compound; system; functional; shortest Br-Cu bond length between adsorbate and surface [angstrom]; shortest H-Cu bond length between adsorbate and surface [angstrom]
adsorbed HBr on bare Cu(110); coverage 0.93 per nm², reacted: split into Br (on Cu) and H (on Cu), 1 Br-H bond opened; r²SCAN+rVV10; 2.37; 1.69